Simulation summary

| compound | space group | case | theory | remark | result |
|---|---|---|---|---|---|
| Ni<sub>3</sub>S<sub>2</sub> | - | (10-11) film, ~8 Å thick | r2SCAN | - | density of states within about 0.2 eV of the Fermi level 0.580 states/eV per atom |
| Al3GaN4 | Pm-3m | S substituting for N (next to 6 Al), 1 in 16 | r2SCAN | doubtful | net spin moment of the cell 0.344 μB; largest spin moment on one atom 0.021 μB |
| NbWCN | P3m1, #156 | (11-20) facet, 5.8 Å slab | r2SCAN+SOC | - | density of states within about 0.2 eV of the Fermi level 0.568 states/eV per atom |
| Zn<sub>5</sub>S<sub>2</sub>Se<sub>2</sub>Te | R3m, #160 | (11-20) facet, 6.1 Å slab | PBE | - | ionization potential 5.7 eV |
| CaHF | F-43m, #216 | (110) facet, 9.5 Å slab | PET-MAD-S 1.6 (machine-learned potential) | - | surface energy 0.7 J/m2 |
| alpha-Bi<sub>2</sub>Pd | - | (010) facet, 4.3 Å slab | PW91 | - | density of states within about 0.2 eV of the Fermi level 0.578 states/eV per atom |
| NbMo | I4<sub>1</sub>/amd, #141 | - | LDA | - | volume 16 Å³/atom |
| InAlN2 | P3m1 | (11-20) surface, 5.0 Å film | PBEsol+D3 | - | electron affinity 4.4 eV |